Calculated properties

| Crystal | Case | Method | Remark | Result |
|---|---|---|---|---|
| AlN(10-10), with one NH2 on each top Al and one H on each top N, after adsorbing 1.1 HF per nm² | simulation cell with a 0.93 nm² cross-section parallel to the surface | r2SCAN+rVV10 | from a provisional projection | mean ICOHP of the intact back bonds to N before the modification (surface Al bonded to 1 F of the added atoms) -5.41 eV; mean ICOHP of the intact back bonds to N after the modification (surface Al bonded to 1 F of the added atoms) -5.61 eV |
| β-Si3N4(0001) with 6.0 OH and 6.0 NH per nm², in which F has replaced 0.7 OH per nm² | simulation cell with a 1.50 nm² cross-section parallel to the surface | r2SCAN+rVV10 | from a provisional projection; the starting surface has a lower form | mean ICOHP of the intact back bonds to N before the modification (surface Si bonded to 1 F of the added atoms) -8.18 eV; mean ICOHP of the intact back bonds to N after the modification (surface Si bonded to 1 F of the added atoms) -8.42 eV |